Calculated properties

r2SCAN gives the point defect O_i in HfO2 in #29 (μ_tot(q = +1) = 1 μB, μ_tot(q = 0) = 0 μB) (remark: one charge is never the lowest (negative U); such values missed their lab check) an effective mode energy in charge state +1, one-dimensional +1/0 configuration coordinate of 24 meV, a Franck–Condon relaxation energy in charge state 0 after a vertical transition from charge state +1 of 1.06 eV, a HR factor, q = 0, starting at the q = +1 geometry of 30, an effective mode energy in charge state 0, one-dimensional +1/0 configuration coordinate of 29 meV and a PL band width W(0 K) for electron capture by the +1 state of 0.52 eV.